Simulation summary

Compound & Space group & Case & Method & Remark & Result \\
\hline
VMnSi4 & C2/m & (100) surface, 15.1 Å film & PBEsol & doubtful & average DOS within approximately ±0.2 eV of the Fermi level 0.659 states/eV per atom \\
Pd & Fm-3m & (110) surface, 7.0 Å film & PBEsol & - & average DOS within approximately ±0.2 eV of the Fermi level 2.347 states/eV per atom \\
Co2 Ni1 Si6 & I4/mmm & - & LDA & - & average DOS within approximately ±0.2 eV of the Fermi level 0.259 states/eV per atom \\
Sn3Ge2 & P4/mbm & (100) surface, 12.0 Å film & PBE & - & average DOS within approximately ±0.2 eV of the Fermi level 0.452 states/eV per atom \\
C1 Hf2 N1 & P4/mmm & - & LDA & - & average DOS within approximately ±0.2 eV of the Fermi level 0.221 states/eV per atom; average v$_{F}$ 8.878 10⁵ m/s \\
Hf1 N2 Zr1(11$\bar{2}$0) slab & P$\bar{6}$m2 & film thickness 4.7 Å & LDA & - & average DOS within approximately ±0.2 eV of the Fermi level 0.639 states/eV per atom \\
MnNbC2 & P63/mmc & (10-10) surface, 7.3 Å film & PBE & doubtful & average DOS within approximately ±0.2 eV of the Fermi level 0.576 states/eV per atom \\
Ti2 Zr1(11$\bar{2}$0) slab & P$\bar{6}$m2 & film thickness 7.0 Å & LDA & - & average DOS within approximately ±0.2 eV of the Fermi level 1.964 states/eV per atom \\
Co1 Ge1 Ni1 Si1(100) slab & P2$_{1}$ & film thickness 13.5 Å & LDA & - & average DOS within approximately ±0.2 eV of the Fermi level 0.439 states/eV per atom \\
N3 Ti2 Zr1(001) slab & Immm & film thickness 9.2 Å & PBEsol & - & average DOS within approximately ±0.2 eV of the Fermi level 0.352 states/eV per atom \\
Si2 Ta1 & - & (001) thin film, thickness ≈ 8 Å, Ge substituted for the outermost Si & rVV10 & - & average DOS within approximately ±0.2 eV of the Fermi level 0.616 states/eV per atom \\
MnP-type NiSi(001) slab & - & film thickness 8.4 Å & r2SCAN & - & average DOS within approximately ±0.2 eV of the Fermi level 0.505 states/eV per atom \\